Calculated properties

| crystal | space group | system | theory | remark | result |
|---|---|---|---|---|---|
| As1 Br1 Cl2 Hg3 | Pm, #6 | - | DFT-PBEsol | doubtful | mean distance to the closest neighbouring atom 2.559 angstrom |
| Cu2 Hg1 S1 Sn1 Te3 | Cm, #8 | [010] axis strained by +3%, remaining dimensions unchanged | DFT-r2SCAN | - | mean distance to the closest neighbouring atom 2.506 angstrom; minimum first-shell distance around Hg 2.716 angstrom; maximum first-shell bond length around mercury 2.855 angstrom |
| Fe3 Mn2 Pd3 | Pmmm, #47 | (001)-plane biaxial strain: +1.6%, cell clamped out of plane | DFT-r2SCAN | not the ground state | mean distance to the closest neighbouring atom 2.680 angstrom; minimum first-shell distance around Fe 2.680 angstrom; maximum first-shell bond length around iron 2.872 angstrom |
| Cd1 Cu2 Se2 Si1 Te2 | Fmm2, #42 | (100)-plane biaxial strain: -2.25%, cell clamped out of plane | DFT-HSE06 | - | mean distance to the closest neighbouring atom 2.422 angstrom; minimum first-shell distance around Cu 2.415 angstrom; maximum first-shell bond length around copper 2.540 angstrom |
| Ca2 Cd3 Cu2 | C2/m, #12 | (001)-plane biaxial strain: +1.6%, cell clamped out of plane | DFT-r2SCAN | - | mean distance to the closest neighbouring atom 2.799 angstrom; minimum first-shell distance around Cd 2.703 angstrom; maximum first-shell bond length around cadmium 3.460 angstrom |
| β-tridymite SiO2 | P63/mmc | +0.75% shear strain between [11-20] and [0001] | DFT-HSE06 | - | mean distance to the closest neighbouring atom 1.601 angstrom; minimum first-shell distance around O 1.600 angstrom; maximum first-shell bond length around oxygen 1.602 angstrom |
| O1 V2 Zn1 | Cmcm, #63 | constrained to the Ti2ZnO lattice | DFT-r2SCAN | - | mean distance to the closest neighbouring atom 2.167 angstrom; average distance from the V site to the atoms in its nearest-neighbour shell 2.112 angstrom |
| Al4 Cu3 La2 Mg1 | P-4m2, #115 | (100)-plane biaxial strain: -3.6%, cell clamped out of plane | DFT-r2SCAN | - | mean distance to the closest neighbouring atom 2.596 angstrom; minimum first-shell distance around Al 2.371 angstrom; maximum first-shell bond length around aluminum 2.636 angstrom |
| ScAlCl6 | - | sheet, +1.5% biaxial strain in its plane | DFT-r2SCAN | - | mean distance to the closest neighbouring atom 2.359 angstrom; thickness excluding van der Waals radii 2.709 angstrom; minimum first-shell distance around Al 2.339 angstrom; maximum first-shell bond length around aluminum 2.339 angstrom |
| Co2 Ga1 Ni1 | P4/mmm, #123 | constrained to the Pt2NiGa lattice | DFT-r2SCAN | - | mean distance to the closest neighbouring atom 2.661 angstrom; average distance from the Co site to its 12 nearest neighbors 2.693 angstrom |
| Br5 Cl1 Ge1 Rb2 | I4mm, #107 | constrained to the Cs2GeClBr5 lattice | DFT-HSE06 | - | mean distance to the closest neighbouring atom 2.752 angstrom; average distance from the Rb site to its 12 nearest neighbors 3.871 angstrom |
| Ir3 Mg4 | R-3m, #166 | constrained to the Ir3In4 lattice | DFT-PBEsol | - | mean distance to the closest neighbouring atom 2.716 angstrom; average distance from the Mg site to the atoms in its nearest-neighbour shell 2.974 angstrom |